GW (G0W0@HSE06) gives tetragonal AlNi2Hf2As (I-42d) (uniaxial strain ∥ [001]: -1%) a calculated direct gap Eg,dir of 1.103 eV.
GGA-PBEsol predicts that orthorhombic TiTa3Be8 (Fmmm) has a min. optical phonon freq. at Γ (imag. as negative) of -57.22 1/cm.
MACE-MPA-0 (machine-learned potential) predicts that tetragonal Au3MnTi4 (P4/mmm) has an E_f of -0.36 eV/atom.
r2SCAN+rVV10 predicts that trigonal W4HfSe10 (P-3m1) has an E_f of -0.52 eV/atom.
WC gives tetragonal La4O3 (I4/mmm) an E_f of -2.57 eV/atom.
GGA-PBEsol predicts that tetragonal Mn2YB2 (I4/mmm) has a lattice parameter a of 3.429 Å, a unit-cell edge length c of 9.791 Å, a density ρ of 6.360 g/cm3 and an average nearest-neighbour interatomic distance of 2.235 Å.
r2SCAN meta-GGA gives monoclinic C2H4N2Se2 (P21/c) (remark: doubtful) a mh* (harmonic average over directions) of 1.322 m_0.
GGA-PBEsol predicts that rhombohedral Sn4HgSe5 (R-3m) has a mean atomic volume of 25.6 Å^3/atom.
SCAN predicts that orthorhombic ZrNbB2 (Amm2) (remark: doubtful: it includes the strain energy of another functional's geometry) has an E_f of -0.74 eV/atom.
PET-OMat-S (machine-learned potential) predicts that tetragonal GaTlCr4 (P4/nmm) (remark: doubtful: it relaxed to a cell whose proportions differ from the given one's by over 8%) has a B0 of 49 GPa.
MVS gives hexagonal InMo3O9 (P6mm) a net spin moment of 0.08 Bohr magnetons per atom.
HSE06 hybrid DFT predicts that monoclinic TiIn2Se3 (P21/m) (at the lattice parameters of In2ZrSe3) has a calculated band gap of 0.28 eV.
HSE06 hybrid DFT predicts that rhombohedral AlLaP2O6 (R-3m) (under 5 GPa) has a CBM effective mass of 0.59 m_0.
mBEEF predicts that trigonal Bi2Cd (P-3m1) has a N(E) within ~0.2 eV of EF of 0.464 states/eV per atom and a mean Fermi speed of 7.480 10⁵ m/s.
rev-vdW-DF2 gives orthorhombic MoCu2Se4 (Ama2) a calculated band gap of 0.00 eV.
GGA-PBEsol gives hexagonal AuAgCs2Te2 (P-6m2) a B0 of 29 GPa.
HSE06 hybrid DFT gives inverse perovskite SnCa3O (under 2 GPa) a calculated band gap of 0.40 eV.
HSE06 hybrid DFT predicts that ZrMnO4 (P21/c) (at 3 GPa) has a net spin moment of 0.00 Bohr magnetons per atom.
revM11 predicts that monoclinic AlScAg2O4 (P2/m) has a calculated direct gap Eg,dir of 9.186 eV.
mBEEF gives Ru4IrPdGe2 (P-4m2) (on the lattice of Fe4IrPdGe2) a N(E) within ~0.2 eV of EF of 0.521 states/eV per atom.
HISS predicts that cubic NiLuLiGe (F-43m) has a calculated direct gap Eg,dir of 1.226 eV and a mh* (harmonic average over directions) of 0.199 m_0.
HSE06+D3 predicts that trigonal InAl3S4F4 (P3m1) has a B0 of 38 GPa.
DFT-LDA predicts that orthorhombic Cu2BeSiSe4 (Amm2) (remark: doubtful: it includes the strain energy of another functional's geometry) has a total-energy difference E − E(ordered I-42m) of 37.30 meV atom⁻¹.
OFR2 gives tetragonal MnK2FCl4 (P4/mmm) (remark: doubtful: it includes the strain energy of another functional's geometry) an E_f of -1.90 eV/atom.
BLYP gives tetragonal TiHf4N4 (I4/m) (remark: doubtful: it includes the strain energy of another functional's geometry) an E_f of -1.67 eV/atom.
GGA-PBEsol gives rhombohedral Ni4GeS4Se (R3m) a calculated band gap of 0.00 eV.
PBEsol+D3(BJ) gives beta-O a net spin moment of 1.00 Bohr magnetons per atom.
HSE06 hybrid DFT predicts that orthorhombic Ta3Hf3Si4 (Amm2) has a N(E) within ~0.2 eV of EF of 0.236 states/eV per atom.
HSE06 hybrid DFT predicts that Pd2Co3Pt2Ni (I-4m2) (+1.5% biaxial strain in the (100) plane, other dimensions held) has a calculated band gap of 0.00 eV.
r2SCAN meta-GGA predicts that Ag2F3 (R-3c) (started as R-3c) has an E_f of -1.23 eV/atom.
PBEsol+U gives monoclinic GaFeInF6 (C2) (+−+− spin arrangement) a largest on-site spin moment of 3.458 Bohr magnetons and an energy relative to the FM-initialized state of -0.131 meV per Fe atom.
PBEsol+DMFT gives half-Heusler PtTiGe (F-43m) ((110)-plane biaxial strain: -1.2%) a largest local d moment surviving at long times in the paramagnet of 0.000 Bohr magnetons and a maximum short-time (τ = 0) d-shell moment of 1.574 Bohr magnetons.